DFT results

Q: What does PET-OMat-S (machine-learned potential) give for V4Mn5Os in Cmmm?
A: The bulk modulus is 188 GPa.

Task: estimate the PBEsol result for Al$_{3}$Ru$_{2}$Ti in No. 123.
Answer: bulk modulus 167 GPa

Task: estimate the PBEsol result for AgAlS$_{3}$SeZn$_{2}$ in No. 8.
Answer: bulk modulus 73 GPa

Task: estimate the SevenNet-0 (machine-learned potential) result for Ge$_{6}$Ta$_{2}$Ti in No. 21.
Answer: bulk modulus 141 GPa

Q: What does HSE06 give for AuCa$_{2}$Pt in No. 123?
A: The bulk modulus is 58 GPa.

Q: What does PBEsol give for Hf2TaNbC4 in Pmm2?
A: The bulk modulus is 290 GPa.

Task: estimate the PBEsol result for LaAuSn in F-43m.
Answer: bulk modulus 79 GPa

Q: What does PBEsol give for Ba$_{2}$F$_{2}$S in No. 164?
A: The bulk modulus is 54 GPa.